First-principles data

compound; system; method; remark; result
wurtzite-type ZnO(0001) capacitor with N-terminated ZrN(111) electrodes at zero bias; 8 cation planes thick, rock-salt ZrN strained to fit the film, abrupt single-domain model, at the interface that the polarization points toward; r2SCAN+rVV10; not checked against measurements; "distance from the film's outermost cations to the electrode's first plane 2.03 Å; buckling of the electrode's first plane 0.00 Å; Bader charge of the nearer half of the electrode -3.03 e/nm²; mean Bader charge of the film's outermost O -1.26 e; greatest height of the film's O beyond its outermost cations -0.62 Å"
polar Pca2_1 HfO2(001) slab between the Ti faces of two TiN(111) electrodes shorted together; 8 cation planes thick, rock-salt TiN strained to fit the film, abrupt single-domain model, polarization counted from cubic fluorite, with 1/2 O removed and 1/2 N added for each outermost cation at its top interface, polarized toward the top interface, at the interface that the polarization points toward; r2SCAN+rVV10; "not checked against measurements; the film reconstructed here"; "distance from the film's outermost cations to the electrode's first plane 2.55 Å; buckling of the electrode's first plane 0.20 Å; Bader charge of the nearer half of the electrode 6.83 e/nm²; mean Bader charge of the film's outermost N -1.79 e; mean Bader charge of the film's outermost O -1.38 e; greatest height of the film's N beyond its outermost cations 1.21 Å"
a shorted capacitor of wurtzite Al0.67Sc0.33N (0001) between Pt(111) electrodes; 8 cation planes thick, ordered alloy with zigzag chains of the rarer cation, fcc Pt strained to fit the film, abrupt single-domain model, with Hf in place of all the outermost cations at its top interface, polarized away from the top interface, at the interface that the polarization points away from; r2SCAN+rVV10; "not checked against measurements; the film reconstructed here"; "distance from the film's outermost cations to the electrode's first plane 3.26 Å; buckling of the electrode's first plane 0.03 Å; Bader charge of the nearer half of the electrode -2.81 e/nm²; mean Bader charge of the film's outermost N -1.65 e; greatest height of the film's N beyond its outermost cations 0.17 Å"
a shorted capacitor of polar (Pca21) Hf0.5Zr0.5O2 (001) between W(110) electrodes; 8 cation planes thick, ordered alloy, bcc W strained to fit the film, abrupt single-domain model, polarization counted from cubic fluorite, with Nb in place of the metal of the electrode's first plane at its top interface, polarized away from the top interface, at the interface that the polarization points toward; r2SCAN+rVV10; not checked against measurements; "distance from the film's outermost cations to the electrode's first plane 2.54 Å; buckling of the electrode's first plane 0.34 Å; Bader charge of the nearer half of the electrode -0.19 e/nm²; mean Bader charge of the film's outermost O -1.26 e; greatest height of the film's O beyond its outermost cations 0.88 Å"
shorted MIM capacitor with a wurtzite Ga0.67Sc0.33N(0001) dielectric and Ag(111) electrodes; 8 cation planes thick, ordered alloy with zigzag chains of the rarer cation, fcc Ag strained to fit the film, abrupt single-domain model, at the interface that the polarization points toward; r2SCAN+rVV10; not checked against measurements; "distance from the film's outermost cations to the electrode's first plane 2.47 Å; buckling of the electrode's first plane 0.34 Å; Bader charge of the nearer half of the electrode -2.06 e/nm²; mean Bader charge of the film's outermost N -1.64 e; greatest height of the film's N beyond its outermost cations -0.62 Å"
short-circuited RuAl(110)/Hf0.5Zr0.5O2(001)/RuAl(110) capacitor with a ferroelectric Pca2_1 film; 8 cation planes thick, ordered alloy, CsCl-type RuAl strained to fit the film, abrupt single-domain model, polarization counted from cubic fluorite, with 1 O removed for each outermost cation at its top interface, polarized away from the top interface, at the interface that the polarization points toward; r2SCAN+rVV10; "not checked against measurements; the film reconstructed here"; "distance from the film's outermost cations to the electrode's first plane 2.44 Å; buckling of the electrode's first plane 0.46 Å; Bader charge of the nearer half of the electrode 0.53 e/nm²; mean Bader charge of the film's outermost O -1.38 e; greatest height of the film's O beyond its outermost cations 0.93 Å"
wurtzite-type Zn0.67Mg0.33O(0001) capacitor with C-terminated TiC(111) electrodes at zero bias; 8 cation planes thick, ordered alloy with zigzag chains of the rarer cation, rock-salt TiC strained to fit the film, single domain, at the interface that the polarization points away from; r2SCAN+rVV10; "not checked against measurements; the electrode is strained by up to 6.1%; an electrode reconstructed; an interface reacted; the film reconstructed here"; "distance from the film's outermost cations to the electrode's first plane 2.29 Å; buckling of the electrode's first plane 0.37 Å; Bader charge of the nearer half of the electrode 2.81 e/nm²; mean Bader charge of the film's outermost O -1.28 e; greatest height of the film's O beyond its outermost cations 2.85 Å"
MFM capacitor at 0 V (ferroelectric: Pca21 Hf0.5Zr0.5O2 (111), both electrodes: Rh (111)); 6 cation planes thick, ordered alloy, fcc Rh strained to fit the film, abrupt single-domain model, polarization counted from cubic fluorite, with 1/2 F added for each outermost cation at its top interface, polarized away from the top interface, at the interface that the polarization points away from; r2SCAN+rVV10; not checked against measurements; "distance from the film's outermost cations to the electrode's first plane 3.50 Å; buckling of the electrode's first plane 0.13 Å; Bader charge of the nearer half of the electrode 3.04 e/nm²; mean Bader charge of the film's outermost F -0.78 e; mean Bader charge of the film's outermost O -1.15 e; greatest height of the film's F beyond its outermost cations 1.21 Å"
a shorted capacitor of wurtzite Al0.67Sc0.33N (0001) between Mo(110) electrodes; 8 cation planes thick, ordered alloy with zigzag chains of the rarer cation, at +1% biaxial strain, bcc Mo strained to fit the film, abrupt single-domain model, at the interface that the polarization points away from; r2SCAN+rVV10; not checked against measurements; "distance from the film's outermost cations to the electrode's first plane 2.52 Å; buckling of the electrode's first plane 0.28 Å; Bader charge of the nearer half of the electrode 3.12 e/nm²; mean Bader charge of the film's outermost N -2.01 e; greatest height of the film's N beyond its outermost cations 0.85 Å"
polar Pca2_1 Hf0.5Zr0.5O2(001) slab between the N faces of two TiN(111) electrodes shorted together; 6 cation planes thick, ordered alloy, rock-salt TiN strained to fit the film, abrupt single-domain model, polarization counted from cubic fluorite, at the interface that the polarization points toward; r2SCAN+rVV10; "not checked against measurements; an electrode reconstructed; the film reconstructed here"; "distance from the film's outermost cations to the electrode's first plane 2.11 Å; buckling of the electrode's first plane 0.13 Å; Bader charge of the nearer half of the electrode -3.57 e/nm²; mean Bader charge of the film's outermost O -1.26 e; greatest height of the film's O beyond its outermost cations 0.50 Å"